Formula, Theory, Remark, Closest W separation at the energetically most favourable adsorption site [angstrom], Height above the topmost atom of the clean surface at the most stable adsorption site [angstrom], Bader partial charge at the energetically preferred site [e], "abs(ms) of the adatom from Hirshfeld partitioning, lowest-energy adsorption site [μ_B]"
single Ru adatom on W(110) with 0.25 ML Ag substituted into the top layer, r²SCAN+rVV10, the added element's arrangement is assumed, 2.42, 1.31, -0.61, 0.00